| compound | space group | method | result |
|---|---|---|---|
| C24H42As2Br2Pd | P-1 | r2SCAN+rVV10 | energy above hull 127 meV/atom; cohesive energy 4.27 eV/atom; density 1.86 g/cm³ |
| ZrRh6Ga5 | Cmmm | DFT (r2SCAN) | volume 14.2 Å³ per atom |
| TiMoTe3F | P3m1 | r2SCAN+rVV10 shifted to the HSE06 gap | refractive index at long wavelengths 3.65; electronic permittivity 13.3; refractive index at 589 nm 4.24; birefringence at long wavelengths 0.834; birefringence at 589 nm 1.088; onset of direct absorption at 1 per μm 1.50 eV |
| MgMn2Sb4O12 | P1 | r2SCAN+U | field gradient Vzz (Mg) 1.71 ×10²¹ V/m²; field gradient's asymmetry (Mg) 0.92; quadrupole coupling size (Mg) 8.21 MHz; highest NQR line (Mg) 2.20 MHz |
| PrHAt2 | R3m | r2SCAN+rVV10 | electron mass (in the ab plane) 1.0 m_e; electron mass (along c) 0.43 m_e |
| CaPdPb | Pnma | DFT (r2SCAN) | resistivity times mean free path along worst axis 26.8 ×10⁻¹⁶ Ω m² |
| BiZnF5 | C2/c | DFT (r2SCAN) | formation energy -2.47 eV per atom |
| NbVW6 | Cmmm | DFT (r2SCAN) | nearest neighbours (W–W) 2.71 Å; nearest neighbours (V–W) 2.72 Å; nearest neighbours (Nb–W) 2.74 Å |